{"compound": "α-cristobalite SiO2(101) surface with a single-silanol density of 4.9 nm⁻²", "system": "reaction O-SbI2* + H2O → O-SbI(OH)* + HI (co-reactant's ligand exchange; following O-H* + SbI3 → O-SbI2* + HI; the grafted Sb is bonded to one O of the surface), surface cell area 1.63 nm²", "method": "transition-state theory on ωB97M-V//r2SCAN+rVV10", "remark": "r2SCAN+rVV10 missed its lab check on barriers; a lower path may exist; the products lie above the transition state", "log₁₀ of the first-order rate constant for reaction from the adsorbed state, in s⁻¹, at 300 °C": 2.1, "log₁₀ of the first-order rate constant for reaction from the adsorbed state, in s⁻¹, at 400 °C": 3.5}
{"compound": "clean Ge(111)-2×2 with adatoms", "system": "reaction GaCl3(g) → GaCl2* + Cl* (dissociative adsorption; GaCl2 goes to the Ge rest atom and Cl to the Ge adatom) at an adatom and the nearest rest atom (bare Ge and bare Ge), 1.66 nm² cell", "method": "transition-state theory on r2SCAN+rVV10", "remark": "this method missed its lab check on barriers", "log₁₀ of the first-order rate constant for reaction from the adsorbed state, in s⁻¹, at 300 °C": 9.0, "log₁₀ of the first-order rate constant for reaction from the adsorbed state, in s⁻¹, at 400 °C": 9.5, "log₁₀ of the first-order rate constant for reaction from the adsorbed state, in s⁻¹, at 500 °C": 9.9}
{"compound": "β-phase Si3N4(0001) with surface group densities of 6.0 nm⁻² (NH2) and 6.0 nm⁻² (NH)", "system": "reaction N-Si(SiCl3)Cl2* + N2H4 → N-Si(SiCl3)Cl(NHNH2)* + HCl (co-reactant's ligand exchange; following N-H* + Si2Cl6 → N-Si(SiCl3)Cl2* + HCl; the grafted Si is bonded to one NH of the surface; SiCl3 = trichlorosilyl), surface cell area 1.50 nm²", "method": "transition-state theory on HSE06-D3(BJ)//r2SCAN+rVV10", "remark": "r2SCAN+rVV10 missed its lab check on barriers; a higher saddle may lie on the way; the products lie above the transition state", "log₁₀ of the first-order rate constant for reaction from the adsorbed state, in s⁻¹, at 300 °C": 6.4, "log₁₀ of the first-order rate constant for reaction from the adsorbed state, in s⁻¹, at 400 °C": 7.6}
{"compound": "hydrogen-terminated silicon (110) with one Si-H bond per top-layer atom", "system": "etch step (*Si)(*SiH)SiF2 + HF(g) + HF(g) → (*Si)SiF3 + *SiH2 + HF(g) (HF breaking the Si-Si chain bond, with a second HF as the proton's relay; once the site has reacted with 1 HF), 1.25 nm² supercell", "method": "transition-state theory on HSE06-D3(BJ)//r2SCAN+rVV10", "remark": "r2SCAN+rVV10 missed its lab check on barriers; a lower path may exist; other bonds change too", "base-10 logarithm of the first-order rate constant in s⁻¹ for reaction of the adsorbed reactant at 25 °C": -17.3, "base-10 logarithm of the first-order rate constant in s⁻¹ for reaction of the adsorbed reactant at 250 °C": -5.3, "base-10 logarithm of the first-order rate constant in s⁻¹ for reaction of the adsorbed reactant at 600 °C": 1.0}